{"formula": "wurtzite-structure AlN containing 4.17 at.% calcium and 4.17 at.% germanium relative to total cations", "case": "zero stress, single Al44Ca2Ge2N48 SQS, homogeneous polarization switching via the nonpolar h-BN-like phase", "xc": "DFT (PBEsol)", "remark": "not checked against measurements", "energy barrier to polarisation reversal, ΔEb [meV per formula unit]": 209.7, "energy of the polarization-reversed state with respect to the starting state, for a fixed dopant arrangement [meV per formula unit]": 2.9, "spontaneous polarisation along c, taken as half the switched charge [μC/cm²]": 131.8}
{"formula": "Gd-doped tetragonal (P42/nmc) HfO2 with Gd on 12.5% of cation sites and compensating vacancies on 3.12% of O sites", "case": "lattice-matched to the polar phase's (111) plane under 0% biaxial strain, own minimum-energy orientation, cation disorder from a single Hf28Gd4O62 SQS", "xc": "DFT (r2SCAN)", "remark": "not checked against measurements; the tetragonal cell is distorted, and is tetragonal only on average", "average ion-clamped dielectric constant ε∞": 4.64}